We ran r²SCAN on In3GaP4 [I-42m] and found that its density is 4.60 g/cm³, its energy above competing phases is 11 meV/atom and its cohesive energy is 3.35 eV/atom.